Simulation summary

formula, space group, case, theory, remark, total spin moment per cell [Bohr magnetons], highest spin moment of any atom [Bohr magnetons]
LiAg2NbSe4, P-42m, "Vac_Nb^{0}, 32-atom cell", r²SCAN, -, 0.960, 0.103
Sr8AuP5, I-4, "O_P (site 2 of 2), 1 in 10", GGA-PBEsol, "doubtful: the moment doesn't fit the electron count, so bands are partly filled on this k-mesh", 0.835, 0.091
FeVO4, I-4m2, "W substituting for V, 1 in 4", EV93, doubtful, 0.002, 3.761
Ba3GeO5, P-43m, "Na_Ba, 1 in 12", GGA-PBEsol, -, 1, 0.290